[r2SCAN] B₂BaO₆Te [R3̄]: band gap Eg neglecting spin-orbit coupling (r2SCAN) = 3.10 eV
[r2SCAN] BiCsI₆Li₂ [R3̄]: band gap Eg neglecting spin-orbit coupling (r2SCAN) = 3.32 eV
[r2SCAN] F₈SiSr₂ [C2/m]: band gap Eg neglecting spin-orbit coupling (r2SCAN) = 7.59 eV
[r2SCAN] Ba₂F₆ORu [Cc]: band gap Eg neglecting spin-orbit coupling (r2SCAN) = 0.18 eV
[r2SCAN] (H3O)Br·2H2O [P1]: band gap Eg neglecting spin-orbit coupling (r2SCAN) = 4.60 eV
[r2SCAN] CsO₆TaTe [P312]: band gap Eg neglecting spin-orbit coupling (r2SCAN) = 2.79 eV
[r2SCAN] NaCaBrCl2 [P21/m]: band gap Eg neglecting spin-orbit coupling (r2SCAN) = 5.29 eV
[r2SCAN] C17H12N2O [P-1]: band gap Eg neglecting spin-orbit coupling (r2SCAN) = 2.14 eV
[r2SCAN] C10H8ClNO [P-1]: band gap Eg neglecting spin-orbit coupling (r2SCAN) = 3.19 eV
[r2SCAN] BeCuGaSe₃ [Cm]: band gap Eg neglecting spin-orbit coupling (r2SCAN) = 1.03 eV
[r2SCAN] Nb₂Ru₃Sn₂ [R3m]: band gap Eg neglecting spin-orbit coupling (r2SCAN) = 0.27 eV
[r2SCAN] Ru₂SiZr [Fm3̄m]: band gap Eg neglecting spin-orbit coupling (r2SCAN) = 0.40 eV
[r2SCAN] NaLiHg2Cl6 [R-3]: band gap Eg neglecting spin-orbit coupling (r2SCAN) = 3.12 eV
[r2SCAN] In5AtBr4 [C2/m]: band gap Eg neglecting spin-orbit coupling (r2SCAN) = 0.94 eV
[r2SCAN] CsF₆KSn [P312]: band gap Eg neglecting spin-orbit coupling (r2SCAN) = 6.49 eV
[r2SCAN] GaPSe₄ [P2₁/c]: band gap Eg neglecting spin-orbit coupling (r2SCAN) = 1.58 eV
[r2SCAN] C₉H₃F₅O₂ [P1̄]: band gap Eg neglecting spin-orbit coupling (r2SCAN) = 2.83 eV
[r2SCAN] AgI₄Rb [C2/m]: band gap Eg neglecting spin-orbit coupling (r2SCAN) = 1.49 eV
[r2SCAN] Ge₄O₉Sn [C2]: band gap Eg neglecting spin-orbit coupling (r2SCAN) = 3.84 eV
[r2SCAN] Li7VAs4 [C2/c]: band gap Eg neglecting spin-orbit coupling (r2SCAN) = 1.15 eV
[r2SCAN] BaO₃Pd [P6₃cm]: band gap Eg neglecting spin-orbit coupling (r2SCAN) = 1.91 eV
[r2SCAN] RhPS [Pca21]: band gap Eg neglecting spin-orbit coupling (r2SCAN) = 1.63 eV
[r2SCAN] Cl₂CsF₂Rb [I4mm]: band gap Eg neglecting spin-orbit coupling (r2SCAN) = 3.44 eV
[r2SCAN] C₆H₉Cl₃O₃ [P2₁]: band gap Eg neglecting spin-orbit coupling (r2SCAN) = 4.92 eV